First-principles data

When a freestanding rutile-type TiO2 (P42/mnm) nanosheet with (110) faces and a thickness of 6 cation layers (2×1 cell, bare, doped with 1 Si for Ti per 38 Å² cell, dopants in the middle layers) is calculated with LDA on r²SCAN+rVV10 geometries (remark: not checked against measurements), the solution energy (taking up α-cristobalite and giving off rutile TiO2) is 0.804 eV per Si and the magnitude of the doping-induced change in the vacuum-level step is 0.15 eV.